{"formula": "LaYRuPd", "sg": "F4̄3m, #216", "xc": "GGA-PBEsol", "cell volume per atom [Å³/atom]": 21.1}
{"formula": "LaRh", "sg": "P2₁/m, #11", "xc": "N12", "cell volume per atom [Å³/atom]": 23.1}